Calculated properties

HSE06 predicts that SrIr3Ga2 (P6/mmm) has a calculated band gap of 0.00 eV.
LDA predicts that V2B (I4/mcm) (at a pressure of 5 GPa) has a volume of 9.8 Å³ per atom.